Simulation summary

1. YCoAl2 (Cmcm): PBEsol+DMFT maximum PM-phase persistent d-shell moment 0.133 Bohr magnetons, max. instantaneous d moment 1.368 Bohr magnetons, quasi-particle mass in units of the bare band mass 1.157
2. Ta2Pt3S2Se8 (C2/m): r2SCAN+D3(BJ) E_f -0.61 eV/atom
3. Pd4Ni2Ge2Si (Amm2), Zn atom occupying a Pd lattice site (Zn_Pd) (site 1 of 3), sublattice concentration 1/16: DFT-PBEsol density of states N(E) averaged over approximately EF ± 0.4 eV 0.218 states/eV per atom
4. TaPtSi (Pnma): OFR2 density of states N(E) averaged over approximately EF ± 0.4 eV 0.512 states/eV per atom
5. Mo4AsP7 (P1): TASK density of states N(E) averaged over approximately EF ± 0.4 eV 0.153 states/eV per atom
6. NbO2 (Cmcm): optB88-vdW density of states N(E) averaged over approximately EF ± 0.4 eV 0.440 states/eV per atom
7. Pb5STe3Se (Imm2): BLYP E_f -0.54 eV/atom
8. Ru4Ir5(100) (I4/mmm), thickness t = 8.1 Å: DFT-HSE06 computed electronic band gap 0.00 eV
9. beta-V2O5 (P21/m), Pb substituting for V (4-fold site), 1 in 8: vdW-DF2 computed energy separation between the highest filled and lowest empty states 0.793 eV
10. La2GaAl7 (P-4m2), Tl atom occupying an Al lattice site (Tl_Al) (site 3 of 5), x_Tl = 14.3%: AM05 density of states N(E) averaged over approximately EF ± 0.4 eV 0.514 states/eV per atom
11. CdZn4Te5(010) (Cm), thickness t = 4.3 Å: DFT-HSE06 electron affinity (EA) 2.80 eV
12. NbAsSe5 (P21/m), sheet, 2 layers: rVV10 (remark: doubtful) density of states N(E) averaged over approximately EF ± 0.2 eV 0.362 states/eV per atom